First-principles data

A Cr_Si center in Zn2SiO4 in I-42d (1 out of 4) was studied in PBEsol (remark: doubtful), where its calculated widest gap near the Fermi level equals 1.895 eV. In experiments on undoped Zn2SiO4 (willemite, R-3), the band gap is 5.4 eV.